First-principles data

| crystal | symmetry | system | functional | remark | result |
|---|---|---|---|---|---|
| PtPd2Ni | Pmm2 | - | optB88-vdW | - | density of electronic states g(E) within roughly 0.2 eV on either side of the Fermi level 1.575 states/eV per atom; average Fermi velocity 2.485 10⁵ m/s; spin polarization near E_F -46.25 %; maximum local spin moment 0.847 Bohr magnetons |
| Ge2SSe3 | C2 | +2% biaxial strain in the (100) plane, other dimensions held | HSE06@PBE | - | computed band-gap energy 2.71 eV |
| WMoSe4 | - | 2D form, biaxial strain ε_∥ = +1% | PET-MAD-S 1.6 (machine-learned potential) | - | energy relative to the unstrained structure 2.748 meV per atom; mean normal membrane stress (tension positive) 1.339 N/m |
| WReO6 | P4/mmm | under biaxial strain of -0.75% in the (001) plane | r²SCAN | - | density of electronic states g(E) within roughly 0.2 eV on either side of the Fermi level 0.165 states/eV per atom |
| Cs2CuAsBr6 | P4/mmm | at 1.5 GPa | PBEsol | - | ΔV/V -4.417 % |
| Ga2SbBi | P4mm | at 6 GPa | PBE+D3(BJ) | - | volume per atom 22.2 Å³ per atom |
| TiSi3O8 | P-4m2 | at 6 GPa | SCAN | - | computed minimum direct band gap 4.957 eV |
| HfGe3O8 | Immm | at the lattice parameters of TiGe3O8 | PBE | - | m_h* (harmonic average over directions) 1.523 mₑ |
| CdZnAl4O8 | F-43m | - | PBEsol | - | Hill shear modulus 81.43 GPa; Hill-averaged Young's modulus 214.3 GPa; stiffness matrix element C11 262.1 GPa; stiffness matrix element C12 160.3 GPa; stiffness matrix element C44 111.6 GPa |
| orthorhombic HgO | - | - | PBE0 | - | computed minimum direct band gap 3.477 eV |
| zincblende SiGe | - | under biaxial strain of +0.75% in the (001) plane | Tersoff (force field) | - | volume per atom 21.5 Å³ per atom |
| TiNbO4 | Cmmm | under biaxial strain of -1% in the (100) plane | PET-OMAD-S (machine-learned potential) | - | volume per atom 10.8 Å³ per atom |
| delafossite CuInO2 | - | - | PBEsol | doubtful | average electronic part of the relative permittivity 5.521; n_∞ (orientational average) 2.350 |
| Cs4HFBr2 | Cmmm | on the lattice of Cs4HFI2 | PBE0@PBE | - | computed band-gap energy 4.46 eV |
| Sr3VMnO8 | R3m | +1% biaxial strain in the (0001) plane | PBEsol | - | m_h* (harmonic average over directions) 3.457 mₑ; maximum local spin moment 1.582 Bohr magnetons; energy relative to the unstrained structure 0.910 meV per atom; average of the two in-plane principal stresses (tension taken as positive) 1.290 GPa |
| K2SrCdSb2 | Pmc21 | - | PET-MAD-S 1.6 (machine-learned potential) | - | lowest ω_opt(Γ) (< 0 if imaginary) 50.84 cm⁻¹ |
| TaNbAl6 | C2/m | - | MS2 | doubtful: it includes the strain energy of another functional's geometry | enthalpy of formation -0.38 eV/atom |
| BaCd2PAs | P4mm | at the lattice parameters of BaCa2PAs | PBE | - | computed band-gap energy 0.00 eV |
| Sn5Si9 | R3m | - | rSCAN | doubtful: it includes the strain energy of another functional's geometry | enthalpy of formation 0.18 eV/atom |
| Zr2S3Te | Pmn21 | -2% biaxial strain in the (010) plane | rev-vdW-DF2 | - | unit-cell parameter a 3.523 Å; unit-cell parameter b 13.22 Å; c-axis lattice parameter 6.154 Å; volumetric mass density 4.705 g/cm³; mean nearest-neighbour distance 2.571 Å; shortest Te–neighbor distance in the first coordination shell 2.861 Å |
| PrFe6In6 | Immm | - | PBE | - | enthalpy of formation 0.00 eV/atom |
| HfZrTiN3 | P3m1 | under biaxial strain of +0.5% in the (0001) plane | WC | - | density of electronic states g(E) within roughly 0.2 eV on either side of the Fermi level 0.340 states/eV per atom |
| MgGeN2 | R3m | under biaxial strain of +0.8% in the (0001) plane | PBEsol | - | volume per atom 12.1 Å³ per atom |
| Na3SbS4 | I-43m | at 1 GPa | GLLB-SC | - | CBM effective mass 1.02 mₑ |